First-principles data

r²SCAN molecular dynamics run on Cl-modified TiN(100) (16.8 Cl nm⁻² added to the bare surface), recoil ejection of TiCl3 from the surface, T = 0 K, supercell area 0.71 nm², one trajectory following a 2.662 eV outward normal recoil of the whole TiCl3 species, with its Ti atom 1.69 Å deeper than the topmost atom and 3 Ti–Cl bonds to the surface (remark: may be off, as the trajectory didn't conserve energy well) finished: upward displacement of the TiCl3 after 30.45 fs = 0.530 Å, upward displacement of the TiCl3 after 66.94 fs = 1.01 Å, upward displacement of the TiCl3 after 131.5 fs = 1.51 Å, upward displacement of the TiCl3 after 235.36 fs = 2.01 Å, upward displacement of the TiCl3 after 330.79 fs = 2.50 Å